Task: estimate the PBEsol result for orthorhombic Ti₂Co₂NiCuInSn (Pmm2, no. 25).
Answer: volume 13.9 Å³/atom

Q: What does r²SCAN give for orthorhombic Cr₅B₂ (Cmmm, no. 65)?
A: The volume is 10.1 Å³/atom.